We ran PBEsol on Sn3Ge12Pb in P3m1 (+1% uniaxial strain along [11-20]) and found that its energy relative to the unstrained cell is 0.578 meV/atom and its uniaxial stress, positive in tension is 0.777 GPa.
We ran PBEsol on Co2PtCu2Al3 in Pmm2 and found that its volume is 12.2 Å³ per atom.
We ran EV93 on Zr3SnSe6Te2 in P1 (at 2 GPa) and found that its density of states within about 0.4 eV of the Fermi level is 0.218 states/eV per atom.
When TiPd2Ag4 in C2/m (+0.5% uniaxial strain along [010]) is calculated with EAM (force field) (remark: doubtful: it relaxed to a cell whose proportions differ from the given one's by over 8%), the volume is 16.5 Å³ per atom.
When BaPbHf2O6 in Pmm2 is calculated with TPSS, the electron effective mass is 0.92 electron masses.
When Sc5Pt4Mg in P4/mmm is calculated with r2SCAN, the volume is 18.6 Å³ per atom.
We ran PET-MAD-S 1.6 (machine-learned potential) on HfTiGe in P-62m and found that its volume is 17.7 Å³ per atom.
When In2B3N4As in Imm2 (+3% biaxial strain in the (001) plane) is calculated with N12 (remark: doubtful: the k-mesh, or the interpolation on it, may be too coarse), the density of states within about 0.2 eV of the Fermi level is 0.235 states/eV per atom.
We ran r2SCAN+D3(BJ) on HfSn2Te6 in C2/m (remark: doubtful) and found that its density of states within about 0.2 eV of the Fermi level is 0.432 states/eV per atom.
When Al4PAs3 in Amm2 is calculated with WC (remark: without LO-TO splitting), the highest zone-center phonon is 400 cm⁻¹.
When Mg2CuScS4 in Fmm2 is calculated with HSE06, the theoretical band gap is 3.24 eV.
When Ga4Al3As7 in C2 (C2 order with 62% unlike pairs) is calculated with PBEsol, the lattice constant a is 12.72 Å, the lattice constant b is 5.687 Å, the lattice constant c is 8.993 Å, the density is 4.560 g/cm³, the mean distance to the nearest neighbour is 2.461 Å and the β of the conventional cell is 98.12 °.
When La8Sb3As2S3 in C2/m is calculated with TM, the theoretical band gap is 0.00 eV.
We ran LDA (VWN) on Zr4SiCdC2 in P-6m2 and found that its density of states within about 0.2 eV of the Fermi level is 0.542 states/eV per atom.
We ran PBEsol on LaRhTl4Si2 in P4/mmm and found that its formation energy is -0.08 eV per atom.
We ran r2SCAN on thortveitite-type Cu2As2O7 (+0.8% uniaxial strain along [001]) and found that its theoretical band gap is 0.70 eV.
When Zn3NbAu4 in P4/mmm is calculated with r2SCAN, the density of states within about 0.2 eV of the Fermi level is 0.375 states/eV per atom, the shear modulus (Hill average) is 40.82 GPa, the Young's modulus (Hill average) is 112.2 GPa, the elastic constant C11 is 180.8 GPa, the elastic constant C12 is 132.8 GPa and the elastic constant C13 is 135.5 GPa.
We ran PBEsol on InAl3P2SbAs in Cm and found that its electron effective mass is 0.14 electron masses.
We ran r2SCAN on PuSi in Pnma and found that its density of states within about 0.4 eV of the Fermi level is 1.155 states/eV per atom, its spin polarisation near the Fermi level is 73.16 % and its largest spin moment on one atom is 5.087 μB.
We ran rev-vdW-DF2 on LuZnGe in P63/mmc and found that its formation energy is -0.50 eV per atom.
When BaFeSbO6 in P312 is calculated with PBEsol+SOC, the magnetic moment is 0.33 μB per atom.
We ran r2SCAN on InGaPSb in R3m (+1.5% uniaxial strain along [11-20]) and found that its volume is 27.6 Å³ per atom.
When V2CoGa in Immm is calculated with vdW-DF2, the formation energy is -0.12 eV per atom.
When Cu2HgSiSSe3 in Cm is calculated with PBE0, the theoretical band gap is 1.73 eV.